Calculated properties

ordered Ga$_{0.25}$Al$_{0.75}$N (Cm), P3m1 order
functional: PBEsol
relative energy vs. the Pm ordering with 38% heteroatomic pairs: 1.111 meV per atom